Formula & Symmetry & Theory & Calculated band gap [eV] \\
\hline
monoclinic Ca$_3$ZnO$_4$ & Pm & r²SCANh & 3.25 \\